Compound	Space group	System	Theory	Defect formation energy [eV]
RuNbO4	R-3m	neutral Nb-on-Ru antisite, 24-atom cell, from the pure elements	PET-MAD-S 1.6 (machine-learned potential)	-4.57